a-InGaZnO4 at a low density of 5.24 g/cm³, H atom (neighbours In at 1.79 Å (which has 4 O); nearest O at 2.79 and 2.79 Å) at interstitial H (charge -1; as H on metal; nearest metals In at 1.8 Å, In at 2.8 Å, Ga at 3.0 Å, Zn at 3.2 Å and In at 3.3 Å) by HSE06 on r²SCAN geometries (remark: such values missed their lab check, which had only other elements; a learned potential made the glass; usually not the lowest form at this charge; includes a lasting rearrangement of the glass) => ²H quadrupole coupling constant C_Q 0.047 MHz, EFG asymmetry parameter η 0.16
reaction Ru(C6H6)(tmm)(g) + 2 (CH3)3CNH2(g) → Ru(s) + 8 C2H4(g) + 2 HCN(g), tmm: trimethylenemethane by ωB97M-V with measured sublimation enthalpies (remark: this method missed its lab check) => ΔH_rxn(298 K) 6.41 eV
Y on Hf's site in a stack of orthorhombic Hf0.5Zr0.5O2 between TiN(111) electrodes with 5.6 more O per nm², 2.9 Å from the electrode's outer plane at interface 1, at a site bonded to 7 O, 6.3×10¹³ per cm² by LAK (remark: one site in one model; the oxide holds a little charge at the Fermi level; only its sign was checked against measurements) => ΔSBH for electrons (positive = increase in effective work function) 0.11 eV
a-SiO2 with a surface OH coverage of 4.1 per nm², dicarbonyl(cyclopentadienyl)(ethyl)ruthenium adsorbed, supercell area of 1.45 nm² by rev-vdW-DF2//r²SCAN+rVV10 (remark: not checked against measurements; one patch of a glass that a learned potential made; the slab has a lower form) => ΔE_ads for the molecularly adsorbed state (negative = stable) -0.96 eV
amorphous InZnO_x (In/Zn = 1/1), O atom (bonded to 3 In and 1 Zn at 2.03 to 2.23 Å), melt-quench model no. 1, without defects by HSE06 on r²SCAN geometries (remark: such values missed their lab check; a learned potential made the glass) => NQCC C_Q for ¹⁷O 3.35 MHz
cubic CoSi2 (Fm-3m), cubic fluorite, compressed along [100] with the remaining strain components free to relax by RPBE (remark: past the first instability in r2SCAN) => compressive Cauchy stress at a compressive strain of 14% 37.2 GPa, compressive Cauchy stress at a compressive strain of 16% 48.0 GPa, compressive Cauchy stress at a compressive strain of 18% 60.7 GPa, compressive Cauchy stress at a compressive strain of 20% 75.8 GPa, compressive Cauchy stress at a compressive strain of 22% 93.1 GPa, compressive Cauchy stress at a compressive strain of 24% 112.5 GPa
anatase TiO2 (I41/amd), Co on Ti's site, in its lowest form at each charge by HSE06 (remark: an unsure charge correction; the supercell may bias an open shell's anisotropy; not checked against measurements) => formation enthalpy change ΔHf of the defect (q = -2, EF = E_VBM) at +1.5% hydrostatic volumetric strain -90 meV, formation enthalpy change of the defect in charge state -2 with +2% equibiaxial strain in the (001) plane, Fermi energy at the valence-band edge -359 meV, change in defect formation energy at +1% strain under uniaxial stress along [100] for charge state -2, most favorable orientation, Fermi level at the VBM -67 meV
hcp Sr (P63/mmc), r2SCAN structure by PBEsol + Boltzmann transport with a constant mean free path (remark: the same calculation in r2SCAN missed its lab check) => apparent carrier concentration from the magnitude of the mean Hall coefficient at 295 K 0.430 ×10²² cm⁻³, Hall mobility per nm of mean free path at 295 K 4.88 cm²/Vs